Computed values

| Compound | Symmetry | System | Method | Magnetic moment [μB per atom] |
|---|---|---|---|---|
| K2MnS2 | Ibam | +1.5% uniaxial strain along [100], other dimensions held | r²SCAN | 1.00 |
| hexagonal CdNi<sub>5</sub> | P-62m | - | PBEsol+SOC | 0.35 |
| monoclinic MgV<sub>2</sub>P<sub>2</sub>O<sub>10</sub> | C2/m | +2% uniaxial deformation along [010] | r²SCAN | 0.13 |
| monoclinic Co<sub>6</sub>PtNi | C2/m | - | PBEsol | 1.39 |